[TASK] Rb2CdF4 (I4/mmm): conduction-band effective mass = 0.64 mₑ
[HSE] (1 1 0)-oriented Co₄Ni₃Ru surface (Pmm2, No. 25), 4.1 Å film: net magnetization = 1.57 Bohr magnetons per atom
[vdW-DF3-opt1] ordered Ba₀.₅Sr₀.₅CaCuN (Amm2, No. 38): volume = 21.6 Å3/atom
[SCAN+rVV10] (1 0 0)-oriented AuKTe₂ surface (P4/mbm, No. 127), 12.1 Å film (remark: doubtful: it includes the strain energy of another functional's geometry): E_surf = 0.24 J m-2